First-principles data

| Compound | Space group | System | Theory | Remark | Formation enthalpy [eV] |
|---|---|---|---|---|---|
| La2Rh3Al | R-3m | neutral H interstitial, 24-atom cell, from the pure elements | r2SCAN+SOC | - | -0.1 |
| LaPtCu4 | F-43m | neutral Pt vacancy, 24-atom cell, from the pure elements | DFT (PBEsol) | - | 2.1 |
| trigonal Ni2AgAl3 | P3m1 | neutral Ni on the Ag site, vs. pure elements, 24 atoms/cell | DFT-LDA | doubtful: it includes the strain energy of another functional's geometry | 0.1 |
| tetragonal Ca6LaTe8 | I4/mmm | neutral La self-interstitial, vs. pure elements, 30 atoms/cell | r2SCAN meta-GGA | - | -5.1 |
| orthorhombic Sc4Ga3Ge | Pmm2 | neutral Sc on the Ga site (site 1 of 3), vs. pure elements, 32 atoms/cell | DFT-LDA | doubtful: it includes the strain energy of another functional's geometry | 2.1 |
| Y5ScPt6 | C2/m | neutral Y vacancy (next to 8 Pt, 2 Sc and 4 Y), 24-atom cell, from the pure elements | HSE06 hybrid DFT | doubtful: it includes the strain energy of another functional's geometry | 2.2 |
| monoclinic LaPd6Cu6 | C2/m | neutral interstitial N atom, vs. pure elements, 26 atoms/cell | r2SCAN+SOC | doubtful: it includes the strain energy of another functional's geometry | 1.3 |
| monoclinic CsTiTe2 | C2/c | neutral Cs self-interstitial, vs. pure elements, 32 atoms/cell | DFT-LDA | doubtful: it includes the strain energy of another functional's geometry | -0.5 |
| monoclinic Rh3PtGa2 | P2/m | neutral Ga on the Pt site, vs. pure elements, 24 atoms/cell | HSE06 hybrid DFT | doubtful: it includes the strain energy of another functional's geometry | -1.3 |
| SrCa2In2Ge | Cmcm | neutral Ge vacancy, 36-atom cell, from the pure elements | MACE-MPA-0 (machine-learned potential) | - | 1.7 |
| orthorhombic Pb5CdS3Se3 | Pmm2 | neutral vacancy on the Pb sublattice (site 4 of 5), vs. pure elements, 24 atoms/cell | HSE06 hybrid DFT | doubtful: it includes the strain energy of another functional's geometry | 2.5 |
| K3HfNb2O9 | P-3m1 | neutral K vacancy (site 1 of 2), 30-atom cell, from the pure elements | DFT (PBEsol) | - | 4.7 |
| ScPt2Sn | P63/mmc | neutral Pt interstitial, 32-atom cell, from the pure elements | HSE06 hybrid DFT | doubtful: it includes the strain energy of another functional's geometry | -0.2 |
| orthorhombic In7P3As4 | Imm2 | neutral vacancy on the In sublattice (site 4 of 4), vs. pure elements, 28 atoms/cell | r2SCAN+rVV10 | - | 4.2 |
| rhombohedral SrY2Al9 | R-3m | neutral Y self-interstitial, vs. pure elements, 48 atoms/cell | MS-PBEl | doubtful: it includes the strain energy of another functional's geometry | 3.2 |
| tetragonal AuHf | P4/nmm | neutral interstitial O atom, vs. pure elements, 32 atoms/cell | r2SCAN meta-GGA | doubtful | -5.2 |
| trigonal ordered Si0.5Sn0.5 | P3m1 | neutral vacancy on the Sn sublattice (site 4 of 4), supercell of 32 atoms, under tin-rich conditions | N12 | doubtful: it includes the strain energy of another functional's geometry | 3.3 |
| In5NP2As2 | Cm | neutral In interstitial, 30-atom cell, from the pure elements | HSE06 hybrid DFT | doubtful: it includes the strain energy of another functional's geometry | 2.5 |
| tetragonal WCr3 | P4/mmm | neutral interstitial B atom, supercell of 32 atoms, under tungsten-rich conditions | r2SCAN+rVV10 | doubtful: it includes the strain energy of another functional's geometry | 1.5 |
| orthorhombic SrTcO3 | Imma | neutral vacancy on the O sublattice (5-fold site), vs. pure elements, 30 atoms/cell | MACE-MPA-0 (machine-learned potential) | - | 4.5 |
| monoclinic TeBr4 | C2/c | neutral interstitial He atom, supercell of 30 atoms, under tellurium-rich conditions | BEEF-vdW | doubtful: it includes the strain energy of another functional's geometry | 0.3 |
| Pb4S2SeTe | P-1 | neutral Pb vacancy (next to 3 S and 3 Se), 32-atom cell, from the pure elements | rev-vdW-DF2 | doubtful: it includes the strain energy of another functional's geometry | 2.5 |
| monoclinic Ag8Al3 | C2/m | neutral vacancy on the Al sublattice (next to 12 Ag), supercell of 33 atoms, under aluminum-rich conditions | HSE06 hybrid DFT | doubtful: it includes the strain energy of another functional's geometry | 0.9 |
| InGaSTe | - | neutral Te-on-S antisite in a sheet, 36-atom cell, from the pure elements | SOGGA | doubtful: it includes the strain energy of another functional's geometry | 0.4 |
| YAgPd6O8 | Pm-3 | neutral Pd vacancy, 32-atom cell, from the pure elements | r2SCAN+rVV10 | - | 1.7 |
| triclinic ordered Si3.5Ge1.5C2 | P1 | neutral vacancy on the C sublattice (site 2 of 4), vs. pure elements, 28 atoms/cell | PET-OMAD-S (machine-learned potential) | - | 1.2 |
| K2TlInO4 | P2/m | neutral O vacancy (next to 2 In and 1 Tl), 32-atom cell, from the pure elements | MACE-MPA-0 (machine-learned potential) | - | 3.3 |
| trigonal MgHgZnS3 | P3m1 | neutral Zn self-interstitial, vs. pure elements, 48 atoms/cell | DFT-LDA | doubtful: it includes the strain energy of another functional's geometry | 1.1 |
| cubic ScTiIrCo | F-43m | neutral vacancy on the Ir sublattice, vs. pure elements, 32 atoms/cell | DFT (PBEsol) | - | 2.2 |
| monoclinic Ti3AgAl4 | P2/m | neutral vacancy on the Ag sublattice, vs. pure elements, 32 atoms/cell | HSE06 hybrid DFT | doubtful: it includes the strain energy of another functional's geometry | 0.8 |
| trigonal Mg3NiIn3Ge2 | P31m | neutral vacancy on the In sublattice, vs. pure elements, 27 atoms/cell | PET-OMat-S (machine-learned potential) | doubtful: it relaxed to a cell whose proportions differ from the given one's by over 8% | 0.7 |
| hexagonal NbNi2Al | P6_3/mmc | neutral vacancy on the Al sublattice, vs. pure elements, 32 atoms/cell | DFT (PBEsol) | - | 3.4 |